First-principles data

Q: What does PET-MAD, harmonic (on a structure that the potential relaxed and DFT didn't) give for Tl₂CdSnTe₄ (space group I4̄2m, #121) (element: Tl)?
A: The wavenumber of the lowest-lying q = 0 optical phonon computed with an ML potential (negative for an unstable mode) is 14 cm-1, the highest Γ-point phonon frequency without LO-TO splitting (machine-learning potential) is 185 cm-1, the lowest cell-doubling zone-boundary phonon frequency (MLIP, imaginary modes shown as negative) is 10 cm-1, the most negative phonon frequency (MLIP, 0 if no imaginary modes) is 0 cm-1, the maximum phonon frequency (machine-learning potential) is 187 cm-1 and the ⟨ωph⟩ (ML potential) is 77 cm-1.

Task: estimate the PET-OMAD, harmonic (on a structure that the potential relaxed and DFT didn't) result for Ti2MoH2 (space group I4/mmm) (element: Mo).
Answer: wavenumber of the lowest-lying q = 0 optical phonon computed with an ML potential (negative for an unstable mode) 175 cm-1, highest Γ-point phonon frequency without LO-TO splitting (machine-learning potential) 1288 cm-1, lowest cell-doubling zone-boundary phonon frequency (MLIP, imaginary modes shown as negative) 105 cm-1, most negative phonon frequency (MLIP, 0 if no imaginary modes) 0 cm-1, maximum phonon frequency (machine-learning potential) 1301 cm-1 and ⟨ωph⟩ (ML potential) 605 cm-1